Computed values

Al(iPr2AMD)(CH<sub>3</sub>) adsorbed on NiAl(110) with mixed Al–Ni termination, iPr-amd: N,N'-diisopropylacetamidinate | rev-vdW-DF2 | shortest bond from adsorbate Al to surface Ni 2.37 Å | shortest bond from adsorbate Al to surface Al 2.95 Å | shortest bond from adsorbate N to surface Al 2.17 Å | longest Al-C bond length within the adsorbate 2.45 Å | longest C-C bond length within the adsorbate 1.53 Å | longest Al-N bond length within the adsorbate 2.04 Å